DFT results

CdHgZn2Se4 (Cm) | PET-MAD-S 1.6+D3(BJ) (machine-learned potential) | average volume per atom 25.4 Å³/atom
Y6Pd2LiAg3 (I4mm, #107) | GAM | average DOS within approximately ±0.4 eV of the Fermi level 0.971 states/eV per atom
MnFeInGa (Pmmm, #47), -2% equibiaxial strain in (010) | HSE06 | average volume per atom 16.2 Å³/atom
Ga2Si2O7 (C2/m) | TM | reciprocal of the direction-averaged inverse hole effective mass 1.514 m₀
WO3 (P-42_1m, #113), -0.75% equibiaxial strain in (100) | HSE06 | computed energy band gap 2.73 eV [measured: unstrained WO3 (P21/c): band gap = 2.76 eV]
ordered Zr0.5Ti0.5Te2 (P2/m, #10), under uniaxial strain of -1% in the [001] direction | HSE03+SOC (remark: doubtful) | average DOS within approximately ±0.2 eV of the Fermi level 0.236 states/eV per atom
Y2AuPd (Fm-3m, #225) | PBEsol (remark: without LO-TO splitting) | ω_max(Γ) 166 cm^-1
Ta2GaB (R3m, #160) | TM | average volume per atom 14.7 Å³/atom
BiTe2 (P-1) | rVV10 | D_calc 7.157 g/cm3 | avg. NN distance rNN 3.156 Å | a-axis lattice constant 4.472 Å | b 6.241 Å | lattice parameter c 8.006 Å | average distance from the Te site to the atoms in its nearest-neighbour shell 3.289 Å
SBr (Aea2, #41), pressurized to 4 GPa | rVV10 (remark: without LO-TO splitting) | ω_max(Γ) 522 cm^-1
TiPtNiZn (I-4m2, #119), under uniaxial strain of -1.5% in the [100] direction | r2SCAN | mean Fermi speed 1.844 10⁵ m/s | elastic strain energy 0.646 meV atom⁻¹ | stress along the uniaxial loading direction (positive for tension) -1.071 GPa
SrMgCu2Si2 (P-3m1, #164) | r2SCAN | computed energy band gap 0.00 eV
WS (I4_1md, #109) | SCAN+rVV10 | average DOS within approximately ±0.2 eV of the Fermi level 0.630 states/eV per atom | mean Fermi speed 4.707 10⁵ m/s
Pt5ZnAl2 (Cmmm, #65) | PBEsol | compression modulus 229 GPa
Pd2Cu3 (C2/m, #12) | MACE-MPA-0 (machine-learned potential) | average volume per atom 13.5 Å³/atom
Sc3RhIn2 (P4/mmm, #123) | HISS (remark: without LO-TO splitting) | ω_max(Γ) 278 cm^-1
Ba4SnP (P4/mmm, #123) | PET-MAD-S 1.6 (machine-learned potential) | compression modulus 26 GPa
BaSr2W2O9 (R3m) | SOGGA11 | electron effective mass m* 0.92 m₀
Rb2PoBr6 (I4/m, #87) | SG4 | average volume per atom 36.9 Å³/atom
4H-ZnS | MVS | computed energy band gap 3.40 eV [measured: band gap = 3.85 eV (4H)]
SrCd2Bi2 (C2/m, #12), in the SrZn2Bi2 lattice | HSE06 | computed direct gap Eg,dir 0.158 eV
ZrFe3Co2 (Imm2, #44) | PBEsol | compression modulus 183 GPa
MgAuGa (F-43m) | r2SCAN | average DOS within approximately ±0.4 eV of the Fermi level 0.365 states/eV per atom
ordered Cs0.5Rb1.5NaP (P3m1, #156) | evGW0@r2SCAN | computed energy band gap 1.05 eV